Computed values

When InGa2TeSSe in #8 is calculated with r2SCAN-L, the mh* (harmonic average over directions) is 0.708 mₑ.

We ran TM on the rubidium potassium silver carbide RbK2Ag3C6 in #12 and found that its average electron effective mass is 0.60 mₑ.

When the Sc3AsTe(100) surface in #11 (d_slab = 19.2 Å) is calculated with OFR2, the density of states within about 0.2 eV of the Fermi energy is 0.961 states/eV per atom.

We ran r²SCAN on an Al atom occupying a Sn lattice site in intermetallic Sc2Pt3Sn in #164 (1 out of 6) and found that its density of states within about 0.4 eV of the Fermi energy is 0.451 states/eV per atom.